Relaxed structures from a DFT study of a Se vacancy near the interface of amorphous Al2O3 on monolayer WSe2

They can include metastable forms and reference structures, such as a clean host or a free molecule. Learned potentials proposed many of the starting structures, and made any amorphous part.

A periodic cell (Al128H16O200Se63W32), relaxed in HSE06+D3(BJ):
439
Lattice="13.1978 11.4296 0 -13.1978 11.4296 0 0 0 19.3007" pbc="T T T"
Se -2.814 12.114 1.455
Se 2.126 3.528 1.645
Se -6.108 6.383 1.629
Se 0.463 6.391 1.646
Se 3.783 6.367 1.617
Se 7.101 6.369 1.634
Se -7.767 9.244 1.607
Se 2.128 9.238 1.621
Se 5.437 9.243 1.631
Se -4.47 9.279 1.58
Se -1.164 9.282 1.591
Se -9.408 12.098 1.63
Se -6.091 12.09 1.591
Se 0.475 12.067 1.616
Se 3.777 12.096 1.638
Se -7.759 14.949 1.628
Se 2.125 14.95 1.625
Se -4.439 14.959 1.628
Se 0.453 17.8 1.649
Se 3.779 17.793 1.617
Se 2.121 20.663 1.633
Se 0.494 0.662 1.674
Se -1.183 3.563 1.715
Se -2.822 6.406 1.668
Se 8.739 9.25 1.653
Se 7.087 12.108 1.664
Se 10.384 12.116 1.686
Se 5.437 14.95 1.654
Se -1.216 14.985 1.668
Se 8.727 14.968 1.683
Se -2.82 17.832 1.683
Se -1.174 20.68 1.658
W -4.36 11.212 3.188
W -1.275 11.213 3.198
W -2.827 13.875 3.223
W -2.825 2.594 3.341
W 0.495 2.586 3.321
W 2.131 5.439 3.286
W 5.439 5.423 3.281
W -4.472 5.456 3.315
W -1.174 5.47 3.331
W -9.41 8.271 3.261
W -6.11 8.314 3.255
W -2.82 8.349 3.254
W 0.464 8.315 3.272
W 3.78 8.271 3.266
W 7.08 8.275 3.286
W -11.04 11.14 3.295
W -7.739 11.145 3.267
W 2.119 11.136 3.28
W 5.422 11.146 3.299
W 8.725 11.146 3.323
W 12.044 11.147 3.323
W -9.408 14.002 3.288
W -6.083 13.986 3.262
W 0.457 13.988 3.264
W 3.764 14.001 3.294
W 7.079 14.01 3.325
W -4.457 16.845 3.309
W 2.123 16.849 3.281
W -1.187 16.858 3.328
W 5.432 16.87 3.288
W -2.818 19.728 3.32
W 0.475 19.703 3.296
Se 0.52 0.672 4.944
Se -6.123 6.43 4.937
Se 0.485 6.418 4.947
Se 3.788 6.374 4.93
Se 7.08 6.366 4.943
Se -2.828 6.465 4.944
Se -7.765 9.24 4.908
Se 2.132 9.224 4.915
Se 5.412 9.223 4.926
Se 8.71 9.224 4.949
Se -4.435 9.339 4.874
Se -1.219 9.352 4.895
Se -9.374 12.097 4.939
Se -6.008 12.089 4.89
Se 0.391 12.092 4.879
Se 3.756 12.098 4.947
Se -7.736 14.939 4.927
Se -4.418 14.861 4.923
Se -1.223 14.857 4.922
Se 2.1 14.944 4.935
Se 3.775 17.806 4.929
Se 2.155 20.641 4.92
Se 2.154 3.543 4.956
Se -1.158 3.553 4.981
Se 7.065 12.097 4.966
Se 10.385 12.103 4.971
Se 5.41 14.968 4.953
Se 8.718 14.984 4.985
Se -2.827 17.817 4.97
Se 0.483 17.787 4.954
Se -1.154 20.668 4.964
H 1.468 8.082 7.114
H -11.477 11.185 7.138
H 1.723 11.218 7.148
H 1.463 19.536 7.126
H -3.648 6.242 7.426
H -3.65 17.68 7.442
H -5.744 8.542 7.734
H 7.45 8.545 7.743
O -0.878 12.064 7.705
O 12.346 12.061 7.696
O -6.224 9.381 7.798
O 6.969 9.383 7.808
O -3.472 10.309 7.782
O 9.714 10.288 7.773
O -11.706 10.554 7.827
O 1.49 10.57 7.82
O 1.41 2.231 7.918
O 1.407 13.643 7.916
O -3.733 5.447 7.951
O 1.355 7.676 7.983
Al 10.632 11.845 8.037
O -3.736 16.881 7.96
O 1.352 19.101 7.981
O 4.235 7.524 8.102
Al -2.565 11.852 8.141
O 4.238 18.953 8.101
O -6.315 6.14 8.158
O 6.882 6.148 8.164
O -4.082 12.603 8.222
O 9.115 12.587 8.231
O -1.17 6.071 8.347
O -1.034 9.015 8.34
O -6.566 11.907 8.324
O 6.632 11.908 8.336
O -6.119 14.843 8.324
O 7.082 14.836 8.323
O -1.5 3.3 8.369
Al -5.156 10.908 8.378
Al 8.043 10.908 8.386
O -8.9 13.385 8.396
O 4.297 13.383 8.395
O -1.501 14.732 8.381
O -1.171 17.501 8.351
O -1.037 20.447 8.352
Al -0.216 2.208 8.463
O 4.404 4.751 8.523
Al -7.872 8.954 8.484
Al 5.321 8.954 8.486
Al -0.219 13.639 8.463
O 4.406 16.178 8.52
O -8.961 10.325 8.604
O 4.233 10.326 8.603
Al -0.182 10.611 8.606
Al -0.185 22.043 8.615
Al -0.301 7.434 8.717
Al -7.812 14.745 8.702
Al 5.388 14.743 8.7
Al -0.305 18.867 8.72
Al -2.26 4.789 8.84
Al -5.245 4.972 8.825
Al -2.261 16.222 8.847
Al -5.248 16.408 8.831
Al 5.372 6.326 8.896
Al 5.375 17.753 8.892
Al 2.748 7.357 9.033
Al -2.606 9.456 9.048
Al -8.133 11.866 8.985
Al 5.063 11.865 8.988
Al 2.748 18.786 9.029
Al 10.588 9.472 9.059
Al -10.572 13.464 9.072
Al 2.625 13.461 9.07
Al -4.934 13.792 9.113
Al 8.269 13.784 9.113
Al -10.733 10.306 9.374
Al 2.463 10.307 9.37
O -3.875 3.72 9.546
O 11.367 11.054 9.648
O -3.878 15.153 9.552
O -1.828 11.039 9.673
O 2.308 5.874 9.836
O -7.272 8.033 9.821
O 5.916 8.035 9.826
O 2.309 17.303 9.833
O -3.409 8.224 9.89
O -3.406 19.658 9.895
O 0.741 10.115 10.033
O -10.473 11.933 10.013
O 2.724 11.932 10.015
O 0.744 21.548 10.04
O -4.813 10.495 10.109
O 8.389 10.492 10.113
O -0.033 1.748 10.227
Al 3.603 4.637 10.174
O 2.903 8.698 10.205
O -0.034 13.176 10.229
Al 3.604 16.067 10.17
O 2.904 20.125 10.205
O 2.478 3.213 10.413
O 2.477 14.643 10.408
O 0.136 7.443 10.467
O -7.904 14.817 10.523
O 5.294 14.817 10.52
O 0.136 18.873 10.47
O 4.913 5.921 10.643
O -5.451 13.175 10.646
O 7.75 13.177 10.648
O 4.916 17.351 10.639
O -5.594 5.028 10.666
O -2.545 5.519 10.659
O -8.087 12.065 10.727
O 5.11 12.065 10.729
O -5.596 16.462 10.67
O -2.546 16.95 10.663
Al 1.02 5.988 11.113
Al -4.641 8.976 11.125
Al 8.559 8.975 11.129
Al 11.964 12.167 11.149
Al 1.021 17.419 11.111
Al -3.957 4.45 11.241
Al -1.226 12.169 11.165
Al -3.96 15.883 11.247
O 0.072 4.467 11.259
Al -2.486 7.265 11.288
O 0.073 15.898 11.258
Al -2.485 18.698 11.289
Al 0 9.219 11.378
Al -4.627 11.723 11.447
Al 8.573 11.723 11.447
Al 0 20.65 11.379
Al 0.915 2.806 11.494
Al -7.432 7.678 11.495
Al 5.764 7.678 11.5
Al -7.043 13.247 11.538
Al 6.157 13.246 11.537
Al 0.917 14.239 11.492
Al -7.178 16.181 11.578
Al 6.021 16.181 11.574
O -1.719 8.865 11.712
Al -9.664 12.049 11.657
Al 3.534 12.048 11.659
O -2.945 12.372 11.655
O 10.252 12.369 11.658
O -1.719 20.297 11.714
O -4.098 7.467 11.981
Al 3.011 8.687 11.993
O -6.274 8.935 12.012
O 6.925 8.933 12.015
O -4.097 18.895 11.984
Al 3.01 20.114 11.993
O -2.749 3.487 12.162
Al -1.461 4.729 12.171
O -0.55 10.842 12.246
O -2.75 14.918 12.165
Al -1.461 16.161 12.17
O -0.554 22.275 12.242
O -9.579 10.37 12.392
O 3.619 10.371 12.394
O 2.044 6.202 12.466
O 1.331 8.873 12.539
O -4.103 10.103 12.485
O 9.095 10.102 12.49
O -6.123 11.864 12.549
O 7.075 11.864 12.55
O -11.313 12.446 12.532
O 1.886 12.446 12.532
O 2.047 17.634 12.463
O 1.33 20.303 12.54
O -0.627 1.857 12.636
O -6.749 6.368 12.622
O 6.447 6.369 12.626
O -8.801 7.806 12.621
O 4.395 7.806 12.624
O -0.627 13.284 12.64
O -6.588 14.717 12.631
O 6.61 14.717 12.629
O -1.507 6.481 12.65
O -1.505 17.912 12.651
O -8.877 13.324 12.787
O 4.321 13.325 12.787
O 1.812 3.463 13.049
O 4.536 4.772 13.013
O 1.813 14.894 13.046
O 4.537 16.202 13.01
O -4.453 5.114 13.112
Al -5.091 6.753 13.147
Al -2.343 10.017 13.067
Al 10.856 10.02 13.068
O -4.455 16.544 13.112
Al -5.093 18.184 13.148
Al -2.596 13.365 13.219
Al 10.606 13.364 13.218
Al 0.336 0.521 13.461
Al 0.341 11.95 13.465
Al -5.808 9.668 13.592
Al 7.393 9.67 13.593
Al 2.658 5.114 13.697
Al 2.66 16.545 13.694
O -0.957 4.292 13.821
Al 5.015 6.473 13.789
O -4.454 13.641 13.771
O 8.745 13.641 13.771
O -0.956 15.721 13.818
Al 5.018 17.903 13.786
Al -10.441 13.403 13.873
Al 2.758 13.405 13.873
Al -7.985 14.648 13.899
Al 5.213 14.648 13.897
Al -5.244 15.2 13.865
Al 7.952 15.198 13.86
O -2.37 11.526 14.041
O 10.832 11.527 14.044
Al -9.226 10.4 14.117
Al 3.973 10.4 14.119
Al -5.674 12.442 14.129
Al 7.524 12.442 14.129
Al -1.364 7.088 14.275
O -5.287 8.046 14.333
O 7.91 8.047 14.336
Al 1.208 8.993 14.275
Al -1.364 18.52 14.275
Al 1.207 20.424 14.276
Al 0.507 3.564 14.358
O -2.193 8.708 14.366
Al 0.509 14.997 14.356
O -2.193 20.139 14.366
O -7.595 9.983 14.597
O 5.604 9.984 14.598
O 0.525 10.569 14.689
O 0.522 22 14.688
O 0.965 1.878 14.837
O 3.59 6.201 14.817
O -10.291 9.123 14.821
O 2.907 9.123 14.822
O -5.248 10.887 14.778
O 7.95 10.889 14.781
O -9.843 11.907 14.844
O 3.355 11.908 14.844
O 0.967 13.308 14.834
O -6.624 15.748 14.838
O 6.576 15.747 14.836
O 3.592 17.633 14.814
O 3.684 3.215 14.933
O 0.239 7.668 14.923
O -7.037 13.252 14.912
O 6.161 13.253 14.911
O 3.684 14.646 14.932
O 0.239 19.099 14.923
O -2.189 2.336 14.972
O 1.434 4.92 15.015
O -2.191 13.766 14.973
O 1.436 16.353 15.012
Al -1.956 4.077 15.315
Al -1.955 15.508 15.31
O -7.323 6.962 15.426
O 5.872 6.962 15.428
O -2.065 5.965 15.456
O -2.064 17.394 15.455
Al -2.53 12.096 15.721
Al 10.669 12.098 15.723
O -3.74 4.196 15.925
O -3.747 15.629 15.909
Al -5.601 7.657 16.07
Al 7.595 7.659 16.071
Al -2.599 8.964 16.106
Al -2.599 20.396 16.106
O -0.355 3.624 16.233
O -0.353 15.055 16.226
Al 4.431 6.449 16.323
Al 4.433 17.88 16.32
Al -7.395 10.176 16.37
Al 5.804 10.178 16.371
O -4.202 12.648 16.404
O 8.998 12.651 16.408
O -3.754 7.725 16.505
O -3.24 10.494 16.525
O 9.958 10.495 16.526
Al 0.232 10.594 16.511
Al -4.928 10.933 16.525
Al 8.271 10.936 16.527
O -0.919 11.966 16.52
O 12.278 11.968 16.525
Al -6.537 16.152 16.533
Al 6.663 16.151 16.532
O -3.754 19.156 16.503
Al 0.232 22.026 16.511
Al 0.307 1.867 16.63
Al -10.131 8.987 16.634
Al 3.067 8.987 16.635
Al -9.95 11.978 16.612
Al 3.248 11.978 16.612
Al 0.307 13.295 16.622
Al -3.507 17.384 16.647
Al 3.662 3.51 16.691
Al 0.929 4.839 16.691
Al -3.504 5.952 16.652
Al 0.223 7.831 16.743
Al -7.079 13.22 16.682
Al 6.118 13.221 16.682
Al 3.663 14.941 16.689
Al 0.93 16.271 16.688
Al 0.222 19.262 16.743
O -5.989 9.239 16.8
O 7.209 9.24 16.802
O -5.393 6.001 16.851
O -1.007 9.094 16.867
O -9.094 10.414 16.931
O 4.104 10.415 16.932
O -5.394 17.431 16.851
O -1.007 20.525 16.867
O 4.89 4.817 16.97
O 1.38 9.194 16.975
O 1.545 11.957 17.048
Al -4.188 14.274 16.996
Al 9.01 14.273 17.012
O 4.891 16.248 16.967
O 1.38 20.624 16.973
O -6.568 11.605 17.062
O 6.63 11.607 17.064
O -11.653 11.957 17.05
O -8.831 13.326 17.136
O 4.366 13.327 17.136
O -6.005 14.557 17.231
O 7.191 14.557 17.234
O 2.086 3.687 17.343
O 3.782 7.631 17.328
O 2.087 15.121 17.34
O 3.783 19.061 17.326
O 0.416 6.296 17.438
O 0.415 17.726 17.437
O -2.663 5.505 18.128
O -2.668 16.936 18.124
O -2.94 2.885 18.233
H -1.758 5.823 18.184
O -2.925 14.324 18.201
H -1.765 17.258 18.183
O -0.342 2.181 18.39
H -1.327 2.391 18.373
H -2.753 3.84 18.394
O -0.34 13.614 18.376
H -1.324 13.833 18.352
H -2.743 15.281 18.363
H 0.091 2.842 18.94
H 0.098 14.272 18.925

A periodic cell (Al128H16O200Se63W32, charge -1, net moment 1 μB), relaxed in HSE06+D3(BJ):
439
Lattice="13.1978 11.4296 0 -13.1978 11.4296 0 0 0 19.3007" pbc="T T T"
Se -2.523 12.21 1.458
Se 2.382 3.635 1.636
Se -5.828 6.501 1.627
Se 0.732 6.495 1.643
Se 4.048 6.476 1.595
Se 7.374 6.477 1.618
Se -7.497 9.36 1.597
Se -4.192 9.409 1.593
Se -0.893 9.352 1.556
Se 2.4 9.355 1.587
Se 5.71 9.36 1.602
Se 9.014 9.359 1.642
Se -9.15 12.212 1.619
Se -5.835 12.214 1.572
Se 0.792 12.211 1.576
Se 4.063 12.224 1.615
Se 7.365 12.229 1.649
Se -7.509 15.066 1.606
Se -4.185 15.078 1.621
Se 2.397 15.071 1.623
Se 5.713 15.073 1.649
Se 4.054 17.908 1.615
Se 2.385 20.78 1.625
Se 0.753 0.778 1.678
Se -4.201 3.659 1.692
Se -0.92 3.68 1.721
Se -2.55 6.524 1.674
Se 10.652 12.229 1.689
Se -0.956 15.084 1.688
Se -2.542 17.939 1.686
Se 0.727 17.912 1.661
Se -0.905 20.794 1.663
W -0.923 11.292 3.144
W -5.842 8.432 3.246
W 0.744 8.433 3.248
W 4.048 8.389 3.232
W 2.406 11.255 3.247
W -4.121 11.4 3.19
W -2.636 13.965 3.23
W -5.845 14.112 3.246
W -2.561 2.704 3.348
W 0.759 2.699 3.324
W 2.406 5.546 3.274
W 5.702 5.538 3.261
W -4.199 5.574 3.321
W -0.908 5.583 3.337
W -9.144 8.394 3.25
W 7.345 8.387 3.262
W -2.54 8.463 3.256
W -10.777 11.254 3.289
W -7.475 11.268 3.252
W 5.697 11.262 3.274
W 8.989 11.256 3.312
W 12.304 11.26 3.33
W -9.151 14.118 3.276
W 0.744 14.098 3.264
W 4.041 14.121 3.284
W 7.348 14.125 3.323
W -4.192 16.955 3.303
W -0.92 16.968 3.334
W 2.407 16.962 3.283
W 5.711 16.989 3.287
W -2.551 19.836 3.32
W 0.751 19.827 3.299
Se 0.783 0.783 4.949
Se 0.772 6.545 4.924
Se 4.06 6.499 4.906
Se 7.341 6.483 4.926
Se -5.849 6.557 4.938
Se -10.766 9.335 4.921
Se 2.413 9.349 4.887
Se 5.673 9.336 4.895
Se 8.964 9.33 4.935
Se -7.498 9.363 4.891
Se -4.171 9.487 4.853
Se -0.923 9.471 4.88
Se -9.108 12.213 4.927
Se -5.766 12.232 4.898
Se 0.684 12.19 4.867
Se 4.033 12.206 4.924
Se -0.979 14.945 4.905
Se -4.19 14.97 4.934
Se -7.486 15.063 4.914
Se 2.377 15.053 4.936
Se 5.68 15.085 4.95
Se 0.763 17.903 4.946
Se 4.055 17.93 4.923
Se -4.216 3.667 4.988
Se -0.891 3.666 4.986
Se 2.421 3.655 4.952
Se -2.558 6.586 4.954
Se 7.328 12.203 4.955
Se 10.632 12.207 4.974
Se -2.565 17.922 4.974
Se -0.889 20.779 4.967
H 1.392 7.434 7.038
H 1.385 18.818 7.043
H -11.465 11.063 7.077
H 1.722 11.083 7.063
H -3.65 6.22 7.413
H -3.654 17.648 7.414
H -5.742 8.545 7.723
H 7.456 8.542 7.739
O -0.872 12.04 7.698
O 12.366 12.039 7.702
O -6.226 9.377 7.817
O 6.972 9.377 7.819
O -3.476 10.3 7.799
O 9.72 10.291 7.78
O -11.704 10.529 7.839
O 1.487 10.544 7.823
O 1.405 2.271 7.937
O 1.399 13.68 7.93
O -3.74 5.435 7.951
O 1.327 7.596 7.991
Al 10.644 11.849 8.036
O -3.745 16.863 7.952
O 1.324 19.017 7.991
O 4.222 7.507 8.115
Al -2.562 11.845 8.137
O 4.223 18.937 8.118
O -6.328 6.124 8.16
O 6.868 6.13 8.163
O -4.083 12.589 8.238
O 9.119 12.58 8.236
O -6.564 11.91 8.344
O 6.635 11.908 8.343
O -6.131 14.83 8.333
O 7.075 14.825 8.33
O -1.534 3.252 8.373
O -1.17 6.024 8.366
O -1.052 8.982 8.363
Al -5.157 10.903 8.384
Al 8.047 10.905 8.383
O -8.908 13.372 8.407
O 4.29 13.372 8.401
O -1.533 14.688 8.392
O -1.178 17.463 8.368
O -1.051 20.419 8.376
Al -0.219 2.194 8.47
O 4.391 4.738 8.537
Al -7.877 8.937 8.492
Al 5.319 8.938 8.488
Al -0.226 13.621 8.461
O 4.394 16.165 8.533
O -8.958 10.313 8.618
O 4.237 10.314 8.607
Al -0.184 10.577 8.585
Al -0.181 22.01 8.605
Al -0.323 7.401 8.739
Al -7.823 14.734 8.706
Al 5.38 14.732 8.7
Al -0.327 18.836 8.744
Al -2.277 4.754 8.843
Al -5.253 4.962 8.826
Al -2.281 16.189 8.846
Al -5.258 16.394 8.828
Al 5.361 6.31 8.899
Al 5.363 17.738 8.897
Al 2.732 7.33 9.043
Al -8.135 11.856 8.993
Al 5.062 11.855 8.988
Al 2.731 18.758 9.042
Al -2.616 9.449 9.067
Al 10.579 9.471 9.073
Al -10.58 13.455 9.082
Al 2.615 13.451 9.073
Al -4.949 13.774 9.117
Al 8.259 13.77 9.114
Al -10.736 10.291 9.371
Al 2.458 10.293 9.357
O -3.886 3.71 9.55
O -3.894 15.142 9.554
O -1.831 11.031 9.675
O 11.366 11.05 9.653
O -7.276 8.018 9.828
O 5.915 8.021 9.827
O 2.32 5.854 9.879
O -3.424 8.214 9.902
O 2.322 17.28 9.878
O -3.421 19.652 9.9
O 0.733 10.099 10.026
O -10.483 11.919 10.018
O 2.715 11.917 10.013
O 0.738 21.532 10.042
O -4.826 10.484 10.119
O 8.38 10.484 10.115
O -0.038 1.741 10.239
Al 3.609 4.614 10.2
O 2.885 8.683 10.2
O -0.04 13.165 10.235
Al 3.611 16.039 10.194
O 2.884 20.107 10.205
O 2.478 3.192 10.437
O 2.478 14.618 10.429
O 0.129 7.426 10.483
O -7.916 14.81 10.531
O 5.285 14.808 10.526
O 0.131 18.857 10.486
O 4.921 17.339 10.65
O -5.6 5.018 10.672
O -2.559 5.504 10.669
O 4.919 5.912 10.652
O -8.097 12.058 10.737
O 5.101 12.057 10.731
O -5.458 13.169 10.658
O 7.744 13.169 10.655
O -5.605 16.453 10.673
O -2.562 16.935 10.669
Al 1.012 5.973 11.131
Al -4.66 8.961 11.13
Al 8.539 8.962 11.128
Al 11.957 12.152 11.149
Al 1.015 17.402 11.13
Al -3.968 4.436 11.248
Al -1.234 12.152 11.161
O 0.061 4.452 11.269
Al -2.504 7.251 11.298
Al -3.974 15.867 11.251
O 0.062 15.883 11.267
Al -2.505 18.683 11.294
Al -0.01 9.21 11.376
Al -0.011 20.638 11.381
Al 0.908 2.793 11.502
Al -7.448 7.652 11.498
Al 5.749 7.654 11.498
Al -4.638 11.711 11.454
Al 8.564 11.711 11.451
Al -7.049 13.234 11.549
Al 6.15 13.233 11.542
Al 0.909 14.222 11.496
Al -7.179 16.169 11.586
Al 6.02 16.168 11.582
O -1.729 8.85 11.719
Al -9.676 12.038 11.662
Al 3.521 12.04 11.657
O -2.955 12.354 11.658
O 10.243 12.353 11.662
O -1.731 20.281 11.717
O -4.115 7.452 11.989
Al 2.999 8.683 11.989
O -6.293 8.915 12.02
O 6.906 8.917 12.016
O -4.117 18.882 11.985
Al 2.996 20.103 11.995
O -2.761 3.471 12.168
Al -1.474 4.715 12.179
O -0.558 10.828 12.245
O -2.763 14.902 12.167
Al -1.475 16.146 12.172
O -0.566 22.259 12.245
O -9.591 10.356 12.396
O 3.609 10.362 12.395
O 2.011 6.189 12.5
O 1.321 8.864 12.54
O -4.119 10.085 12.492
O 9.079 10.086 12.491
O -11.326 12.43 12.54
O 1.871 12.434 12.535
O 2.016 17.626 12.497
O 1.318 20.293 12.545
O -0.644 1.839 12.648
O -6.763 6.35 12.635
O 6.431 6.353 12.637
O -8.819 7.787 12.622
O 4.376 7.791 12.619
O -6.135 11.851 12.557
O 7.064 11.851 12.553
O -0.644 13.267 12.647
O -6.599 14.707 12.641
O 6.598 14.704 12.636
O -1.528 6.465 12.662
O -1.528 17.896 12.658
O -8.892 13.311 12.797
O 4.306 13.312 12.792
O 4.515 4.758 13.016
O 4.518 16.187 13.013
O 1.795 3.446 13.062
O -4.467 5.099 13.121
Al -2.36 9.998 13.072
Al 10.84 10.002 13.07
O 1.796 14.879 13.056
O -4.469 16.531 13.117
Al -5.106 6.737 13.156
Al -2.606 13.348 13.218
Al 10.597 13.347 13.221
Al -5.108 18.169 13.152
Al 0.321 0.503 13.468
Al 0.325 11.933 13.469
Al -5.826 9.65 13.597
Al 7.374 9.653 13.593
Al 2.637 5.094 13.713
Al 2.638 16.526 13.709
O -0.973 4.277 13.831
Al 4.992 6.46 13.79
O -4.467 13.626 13.769
O 8.732 13.626 13.772
O -0.974 15.708 13.824
Al 4.997 17.886 13.791
Al -10.456 13.388 13.882
Al 2.741 13.39 13.878
Al -7.998 14.635 13.904
Al 5.198 14.634 13.9
Al -5.247 15.189 13.888
Al 7.943 15.185 13.876
O -2.385 11.507 14.043
O 10.814 11.507 14.047
Al -9.244 10.384 14.123
Al 3.954 10.386 14.122
Al -5.683 12.426 14.139
Al 7.513 12.426 14.135
Al -1.383 7.07 14.287
O -5.305 8.03 14.341
O 7.891 8.032 14.338
Al 1.192 8.972 14.277
Al -1.385 18.5 14.283
Al 1.19 20.403 14.281
Al 0.489 3.544 14.37
O -2.214 8.688 14.373
Al 0.489 14.977 14.366
O -2.213 20.12 14.37
O -7.615 9.965 14.604
O 5.585 9.969 14.601
O 0.509 10.549 14.69
O 0.505 21.979 14.693
O 0.948 1.859 14.847
O 3.571 6.186 14.824
O -10.309 9.106 14.827
O 2.891 9.107 14.825
O -5.268 10.865 14.783
O 7.932 10.868 14.781
O 3.338 11.893 14.849
O 0.95 13.29 14.841
O -6.644 15.734 14.844
O 6.556 15.731 14.842
O 3.574 17.614 14.822
O 3.669 3.202 14.939
O 0.221 7.65 14.928
O -9.86 11.891 14.853
O -7.05 13.236 14.917
O 6.147 13.236 14.913
O 3.669 14.632 14.935
O 0.219 19.079 14.928
O -2.208 2.318 14.977
O 1.417 4.895 15.033
O -2.212 13.748 14.974
O 1.417 16.33 15.027
Al -1.975 4.059 15.322
Al -1.977 15.489 15.313
O -7.345 6.949 15.431
O 5.849 6.953 15.429
O -2.085 5.945 15.47
O -2.088 17.374 15.464
Al -2.548 12.077 15.722
Al 10.65 12.078 15.725
O -3.771 4.177 15.913
O -3.789 15.611 15.883
Al -5.623 7.641 16.075
Al 7.57 7.643 16.071
Al -2.619 8.947 16.114
Al -2.62 20.377 16.11
O -0.379 3.603 16.244
O -0.378 15.036 16.23
Al 4.412 6.435 16.328
Al 4.414 17.863 16.327
Al -7.416 10.157 16.378
Al 5.782 10.16 16.375
O -4.232 12.629 16.386
O 8.971 12.63 16.395
O -3.775 7.706 16.511
O -3.26 10.478 16.53
O 9.938 10.477 16.531
Al 0.214 10.576 16.513
Al -4.949 10.911 16.531
Al 8.249 10.914 16.529
O -0.936 11.946 16.513
O 12.26 11.945 16.522
Al -6.562 16.132 16.541
Al 6.639 16.131 16.538
O -3.778 19.138 16.503
Al 0.213 22.005 16.515
Al 0.288 1.848 16.644
Al -10.152 8.969 16.642
Al 3.047 8.972 16.64
Al -9.97 11.959 16.621
Al 3.227 11.961 16.618
Al 0.29 13.279 16.639
Al -3.541 17.365 16.645
Al 3.64 3.49 16.698
Al 0.905 4.815 16.707
Al -3.534 5.933 16.656
Al -7.1 13.199 16.687
Al 6.098 13.201 16.684
Al 3.64 14.92 16.694
Al 0.904 16.245 16.702
O -5.419 5.983 16.849
Al 0.205 7.812 16.751
O -6.009 9.221 16.805
O 7.189 9.223 16.803
O -5.423 17.416 16.849
Al 0.202 19.24 16.75
O -1.026 9.075 16.868
O -9.115 10.396 16.939
O 4.084 10.399 16.935
O -1.029 20.503 16.87
O 4.866 4.801 16.975
O 1.361 9.176 16.976
Al -4.214 14.253 16.98
Al 8.986 14.25 17.001
O 4.868 16.229 16.973
O 1.359 20.604 16.977
O -6.589 11.586 17.066
O 6.61 11.588 17.065
O -11.673 11.933 17.058
O 1.525 11.935 17.051
O -8.851 13.308 17.14
O 4.347 13.309 17.136
O -6.026 14.538 17.232
O 7.171 14.537 17.235
O 2.059 3.651 17.347
O 3.766 7.618 17.332
O 2.058 15.081 17.339
O 3.764 19.044 17.332
O 0.406 6.279 17.445
O 0.4 17.706 17.443
O -2.732 5.463 18.142
O -2.736 16.903 18.132
O -2.952 2.847 18.208
O -2.936 14.294 18.161
H -1.846 17.244 18.24
H -1.851 5.822 18.267
H -1.381 13.778 18.333
O -0.389 2.138 18.394
H -1.378 2.337 18.359
H -2.775 3.801 18.389
O -0.392 13.577 18.375
H -2.766 15.247 18.351
H 0.011 2.8 18.968
H 0 14.23 18.966
